According to r2SCAN, Sr4In3Al (Pmm2) has a rigidity modulus of 19.4 GPa, a Young's modulus of 47.6 GPa, a Poisson's coefficient ν of 0.22, a D_calc of 4.30 g cm⁻³, a K of 27.0 GPa and a universal anisotropy factor AU of 1.3.
According to r2SCAN+rVV10, SrCaIrGa (R3m) has a ρ × λ (worst axis) of 22.4 ×10⁻¹⁶ Ω m².
According to r2SCAN, Ca8Y (I4/mmm) has a ρ × λ (worst axis) of 32.4 ×10⁻¹⁶ Ω m².
According to HSE06, HgNpO2(TeO3)2 (C2/m) has a calculated direct gap Eg^dir of 3.64 eV.
At the r2SCAN level, Sr2Fe2P2N (C2/m) shows an electric field gradient (EFG) Vzz at phosphorus nuclei of -0.66 ×10²¹ V/m², a quadrupole asymmetry parameter for phosphorus of 0.93, an electric field gradient (EFG) Vzz at nitrogen nuclei of -1.10 ×10²¹ V/m², a quadrupole asymmetry parameter for nitrogen of 0.32, an absolute value of the nuclear quadrupole coupling constant of nitrogen of 0.543 MHz and a max. NQR freq. (N) of 0.451 MHz.
At the r2SCAN+U shifted to the HSE06 gap level, TiP3O9 (Cc) shows a RI at 589 nm (along b) of 1.63, a 589 nm index of refraction with vibration direction nearly normal to (001) of 1.64 and a 589 nm refractive index along an indicatrix axis inclined at 3° to a of 1.65.
According to r2SCAN with spin–orbit coupling, Cs8O3Cl2 (C2/m) has a hole-band spin splitting of 0.00 meV, a valence-band linear Rashba/Dresselhaus spin-splitting coefficient of 0.00 eV Å, a conduction band spin-splitting energy of 0.00 meV and a k-linear conduction-band spin-splitting coefficient of 0.00 eV Å.
According to r2SCAN, HfCoRhCu (Pmmm) has an average volume of hafnium atoms by Bader partitioning of 12.2 Å3, an average volume of cobalt atoms by Bader partitioning of 13.1 Å3, an average volume of rhodium atoms by Bader partitioning of 17.4 Å3 and an average volume of copper atoms by Bader partitioning of 12.8 Å3.
According to r2SCAN, Ca2LaIrO6 (P21/c) has an average volume per atom of 13.7 A^3/atom.
At the r2SCAN level, YCoGe (P4/nmm) shows a volume dependence of the magnetic moment, ∂ln m/∂ln V of 1.26 and a K of 89.2 GPa.
According to r2SCAN+rVV10, C6H16Cl2N2O3 (P21) has an elastic constant C44 of 5.0 GPa, an elastic constant C55 of 3.3 GPa, an elastic constant C66 of 4.3 GPa, an elastic constant C15 of 2.3 GPa, an elastic constant C25 of 0.8 GPa and an elastic constant C35 of -1.1 GPa.
At the r2SCAN level, FeNi12Rh5 (Cmmm) shows a magnetic polarization J of 0.93 T and an electron spin polarisation at εF of -63 %.
According to r2SCAN, CsK2Au3As2 (R-3m) has a r2SCAN gap without SOC of 1.18 eV.
At the r2SCAN level, SrCa2PdN (P4/mmm) shows an ε2 at 3 eV excluding the intraband (Drude) term of 9.0 and an ε2 at 5 eV excluding the intraband (Drude) term of 2.3.
At the r2SCAN level, LaAuO (P4/nmm) shows an average volume per atom of 20.7 A^3/atom.
At the r2SCAN+U level, NiInGaF6 (P312) shows an average Ni Bader charge of 1.49 e, an average In Bader charge of 0.99 e, an average Ga Bader charge of 2.18 e and an average F Bader charge of -0.78 e.
At the r2SCAN+U level, Bi2Fe2O7 (Fd-3m) shows an average volume of bismuth atoms by Bader partitioning of 16.4 Å3, an average volume of iron atoms by Bader partitioning of 7.2 Å3 and an average volume of oxygen atoms by Bader partitioning of 12.5 Å3.
At the r2SCAN level, Hf2Co7 (Fmmm) shows a magnetic moment of 1.08 μ_B/atom.
According to r2SCAN, UCoGe (P63/mmc) has a density of states at the Fermi energy of 0.47 per eV per atom.
At the r2SCAN+rVV10 level, C24H20Mn3N10O10 (P-1) shows an electron DOS mass mde of 6.8 m₀, an effective density of states for electrons at room temperature of 4.4e+20 cm^-3, a splitting between the lowest CB and the next like-spin CB of 0.02 eV, an energy of the opposite-spin conduction band minimum above the CBM of 0.02 eV, a mh of 27 m₀ and a hole density-of-states effective mass of 9.1 m₀.
According to r2SCAN+rVV10, SrIn2P2 (R-3m) has an effective mass of conduction electrons within the a–b plane of 0.13 m₀ and an effective mass of electrons along the crystallographic c axis of 0.091 m₀.
According to HSE06, YbHf(PO4)2 (C2/m) has a calculated band gap of 2.01 eV.
According to r2SCAN, Ni3Pd (I4/mmm) has a Ni-3d N(EF) per eV per Ni atom of 1.35 and a Pd-4d N(EF) per eV per Pd atom of 0.58.
According to r2SCAN, Ca4Ni3C5 (C2/m) has a 3d orbital population per Ni atom (occupied states) of 8.8, an occupied Ni 3d band center relative to the Fermi level of -2.16 eV, a 2p orbital population per C atom (occupied states) of 3.5 and an occupied C 2p band center relative to the Fermi level of -4.85 eV.